crystal  space group  case  method  frequency below which heat is carried (50%) [cm-1]  frequency below which heat is carried (90%) [cm-1]
RbNdP4O12  #15  temp. 300 K  r2SCAN meta-GGA  49  327
calcite-type AlBO3  -  temp. 300 K  r2SCAN meta-GGA  211  376
TlScTe2  #166  temp. 300 K  r2SCAN+rVV10  27  180
Ba6TeS5  #12  temp. 300 K  r2SCAN+rVV10  31  74
CdGa4As4S  #160  temp. 300 K  r2SCAN meta-GGA  55  120
Sr6P3N  #148  temp. 300 K  r2SCAN+rVV10  34  83
CoTiF6  R-3  at 600 K  r2SCAN+U  69  330
Sr3CaMn2O8  #99  temp. 300 K  r2SCAN+U  78  391
CoInGaO4  #74  temp. 600 K  r2SCAN+U  64  158
MnFeSbO6  P42nm  at 600 K  r2SCAN+U  93  242
Gd4Al4O11  #6  temp. 600 K  r2SCAN meta-GGA  62  409
BaGeN2  #64  temp. 600 K  r2SCAN meta-GGA  58  607
Li2SrGeS4  #121  temp. 300 K  r2SCAN meta-GGA  62  175
InHfTaO6  #163  temp. 300 K  r2SCAN meta-GGA  51  174
GaGeTe  R-3m  at 600 K  r2SCAN+rVV10  47  96
AlN  #160  temp. 600 K  r2SCAN meta-GGA  215  436